Computed values

At the r²SCAN level, SiGe(100) with a PtTe2 overlayer shows an interface energy per unit area of 0.65 J m-2.
According to r²SCAN with HSE06 band edges, PdCu3 on InAlP2(001) (remark: this method failed its lab check) has an n-SBH of 1.14 eV and a p-SBH of 1.09 eV.
According to r²SCAN, PtSn2 on ZnTe(001) has an interface energy per unit area of 0.56 J m-2.
According to r²SCAN+rVV10, Pnma Ni2Ge(101) on P-3m1 Ge2Sb2Te5(0001) has a smallest cross-interface atomic separation of 2.45 Å and an interfacial dipole of 0.37 eV.